Simulation summary

amorphous SiO$_2$ with 4.1×10¹⁴ OH/cm², (cyclopentadienyl)tris(dimethylamido)hafnium adsorbed on a full inhibitor layer of acetic acid (bound by AcOH + OH* → C2H3O2* + H2O; 3.4 per nm²), less one molecule per cell,, cell footprint 1.45 nm²; transition-state theory on ωB97M-V//r²SCAN+rVV10 (remark: not checked against measurements; one patch of a glass that a learned potential made; the slab has a lower form; with estimated vibrations); Arrhenius activation energy of molecular desorption (250 °C) 0.91 eV; log10 of the rate constant of molecular desorption in s⁻¹ (150 °C) 8.3; log10 of the rate constant of molecular desorption in s⁻¹ (250 °C) 10.4; log10 of the rate constant of molecular desorption in s⁻¹ (350 °C) 11.8
clean (110) surface of tungsten, (diisopropylamino)silane adsorbed on a full inhibitor layer of butanethiol (bound by BuSH → C4H9* + S* + ½ H2; 2.7 per nm²), cell footprint 1.48 nm²; transition-state theory on rev-vdW-DF2//r²SCAN+rVV10 (remark: not checked against measurements; the inhibitors move aside, over an unknown barrier; with estimated vibrations); Arrhenius activation energy of molecular desorption (250 °C) 1.19 eV; log10 of the rate constant of molecular desorption in s⁻¹ (150 °C) 4.5; log10 of the rate constant of molecular desorption in s⁻¹ (250 °C) 7.3; log10 of the rate constant of molecular desorption in s⁻¹ (350 °C) 9.1
clean (111) surface of copper, bis(ethylcyclopentadienyl)ruthenium adsorbed on a full inhibitor layer of butanethiol (bound by BuSH → C4H9S* + ½ H2; 6.1 per nm²), less one molecule per cell,, cell footprint 1.48 nm²; transition-state theory on rev-vdW-DF2//r²SCAN+rVV10 (remark: not checked against measurements; with estimated vibrations); Arrhenius activation energy of molecular desorption (250 °C) 0.57 eV; log10 of the rate constant of molecular desorption in s⁻¹ (150 °C) 11.4; log10 of the rate constant of molecular desorption in s⁻¹ (250 °C) 12.7
a-Si$_3$N$_4$ surface bearing 4.3 NH$_2$ groups and 4.3 NH groups per nm², (ethylcyclopentadienyl)(pyrrolyl)ruthenium adsorbed on a full inhibitor layer of acetylacetone (enol) (bound by Hacac + NH2* → C5H7O2* + NH3; 3.4 per nm²), less one molecule per cell,, cell footprint 1.16 nm²; transition-state theory on HSE06-D3(BJ)//r²SCAN+rVV10 (remark: not checked against measurements; one patch of a glass that a learned potential made; the slab has a lower form; with estimated vibrations); Arrhenius activation energy of molecular desorption (250 °C) 0.70 eV; log10 of the rate constant of molecular desorption in s⁻¹ (150 °C) 9.6; log10 of the rate constant of molecular desorption in s⁻¹ (250 °C) 11.2; log10 of the rate constant of molecular desorption in s⁻¹ (350 °C) 12.3
clean (110) surface of molybdenum, bis(tert-butylimido)bis(dimethylamido)molybdenum adsorbed, cell footprint 1.54 nm²; transition-state theory on r²SCAN+rVV10; Arrhenius activation energy of molecular desorption (250 °C) 5.34 eV; log10 of the prefactor of molecular desorption in s⁻¹ (250 °C) 24.0; log10 of the rate constant of molecular desorption in s⁻¹ (150 °C) -39.7; log10 of the rate constant of molecular desorption in s⁻¹ (250 °C) -27.5; log10 of the rate constant of molecular desorption in s⁻¹ (350 °C) -19.2; log10 of the rate constant of molecular desorption in s⁻¹ (450 °C) -13.3
clean TiN(100) surface, bis(ethylcyclopentadienyl)ruthenium adsorbed, cell footprint 1.16 nm²; transition-state theory on optB88-vdW//r²SCAN+rVV10 (remark: not checked against measurements; its electronic state is in doubt); Arrhenius activation energy of molecular desorption (250 °C) 1.01 eV; log10 of the rate constant of molecular desorption in s⁻¹ (150 °C) 5.8; log10 of the rate constant of molecular desorption in s⁻¹ (250 °C) 8.2; log10 of the rate constant of molecular desorption in s⁻¹ (350 °C) 9.7; log10 of the rate constant of molecular desorption in s⁻¹ (450 °C) 10.8
amorphous Al$_2$O$_3$ with 7.2×10¹⁴ OH/cm², 3-hexyne adsorbed, cell footprint 1.11 nm²; transition-state theory on optB88-vdW//r²SCAN+rVV10 (remark: not checked against measurements; includes a surface proton's move; one patch of a glass that a learned potential made; the slab has a lower form); Arrhenius activation energy of molecular desorption (250 °C) 0.78 eV; log10 of the rate constant of molecular desorption in s⁻¹ (150 °C) 7.6; log10 of the rate constant of molecular desorption in s⁻¹ (250 °C) 9.4; log10 of the rate constant of molecular desorption in s⁻¹ (350 °C) 10.6; log10 of the rate constant of molecular desorption in s⁻¹ (450 °C) 11.4
bare Ru(0001), bis(acetylacetonato)dicarbonylruthenium adsorbed on a full inhibitor layer of aniline (bound by aniline → C6H6N* + ½ H2; 1.9 per nm²), 1.57 nm² cell; transition-state theory on optB88-vdW//r²SCAN+rVV10 (remark: not checked against measurements; with estimated vibrations); Arrhenius activation energy of molecular desorption (250 °C) 2.15 eV; log10 of the rate constant of molecular desorption in s⁻¹ (150 °C) -5.3; log10 of the rate constant of molecular desorption in s⁻¹ (250 °C) -0.4; log10 of the rate constant of molecular desorption in s⁻¹ (350 °C) 3.0
amorphous HfO$_2$ with 6.7×10¹⁴ OH/cm², iodoethane adsorbed, cell footprint 1.19 nm²; transition-state theory on ωB97M-V//r²SCAN+rVV10 (remark: not checked against measurements; one patch of a glass that a learned potential made); Arrhenius activation energy of molecular desorption (250 °C) 0.81 eV; log10 of the rate constant of molecular desorption in s⁻¹ (150 °C) 6.5; log10 of the rate constant of molecular desorption in s⁻¹ (250 °C) 8.4; log10 of the rate constant of molecular desorption in s⁻¹ (350 °C) 9.6; log10 of the rate constant of molecular desorption in s⁻¹ (450 °C) 10.5
Si(100)-(2×1), with one H on each dimer atom, bis(cyclopentadienyl)ruthenium adsorbed, 1.18 nm² cell; transition-state theory on ωB97M-V//r²SCAN+rVV10 (remark: not checked against measurements); Arrhenius activation energy of molecular desorption (250 °C) 0.56 eV; log10 of the rate constant of molecular desorption in s⁻¹ (150 °C) 9.6; log10 of the rate constant of molecular desorption in s⁻¹ (250 °C) 10.9; log10 of the rate constant of molecular desorption in s⁻¹ (350 °C) 11.7; log10 of the rate constant of molecular desorption in s⁻¹ (450 °C) 12.3